Simulation summary

compound & space group & system & theory & remark & result \\
\hline
monoclinic Au8 Ga3 Sn2 & C2/m, monoclinic & Ge-on-Ga substitution (Ge_Ga) (8-fold site), 1 in every 6 substituted & DFT (r2SCAN) & - & ΔE_sub 0.7 eV \\
Nb2W3MoC6 & Pmm2 & P substituting for C (site 4 of 6), 16.7% P & hybrid DFT (HSE06) & - & density of states within about 0.4 eV of the Fermi energy 0.264 states/eV per atom \\
monoclinic Mo1 S4 Sn3 Te4 & Cm, monoclinic & neutral antisite Mo on the Te sublattice (Mo_Te) (3-fold site), 24-site supercell & DFT (r2SCAN) & - & average outward displacement of the defect's nearest neighbors -0.455 angstrom; maximum atomic displacement in the host lattice 0.830 angstrom \\
rhombohedral Ag1 Ba2 Cu1 & R3m, rhombohedral & neutral Cu monovacancy (V_Cu), 28-site supercell & DFT (r2SCAN) & - & average outward displacement of the defect's nearest neighbors 0.090 angstrom; maximum atomic displacement in the host lattice 0.090 angstrom \\
rhombohedral Fe1 La2 Li1 O6 & R-3, rhombohedral & neutral antisite Fe on the Li sublattice (Fe_Li), relative to the pure elements, supercell of 40 atoms & DFT (PBEsol) & not the ground state & defect formation enthalpy ΔHf 0.6 eV \\
ScAgGe & P-62m & - & SevenNet-l3i5 (machine-learned potential) & - & V/N 19 A^3/atom \\
orthorhombic Br1 Cl3 Zn2 & Pmm2, orthorhombic & Cd-on-Zn substitution (Cd_Zn) (next to 2 Br and 2 Cl), 1 in every 8 substituted & HSE06+D3(BJ) & - & computed widest DOS gap near the Fermi level EF 4.291 eV; computed energy separation between the highest filled and lowest empty states 4.291 eV \\
Ta2Ru & I4/mmm & (001) surface, 19.3 Å film & hybrid DFT (HSE06) & - & density of states within about 0.2 eV of the Fermi energy 0.830 states/eV per atom \\
tetragonal Cu4 In2 Mg1 Ti1 & P4/mmm, tetragonal & neutral antisite In on the Cu sublattice (In_Cu), 32-site supercell & hybrid DFT (HSE06) & - & density of states within about 0.4 eV of the Fermi energy 0.262 states/eV per atom \\
Co2HfSi2 & I4/mmm & Sb substituting for Si, 1 in 10 & hybrid DFT (HSE06) & - & density of states within about 0.4 eV of the Fermi energy 0.299 states/eV per atom \\
La2ZnTiO6 & P21/c & (010) surface, 5.6 Å film & DFT (PBEsol) & - & surface formation energy 1.0 J m⁻² \\
CoCuSnBi & P3m1 & (11-20) surface, 6.1 Å film & BEEF-vdW & - & density of states within about 0.2 eV of the Fermi energy 0.851 states/eV per atom \\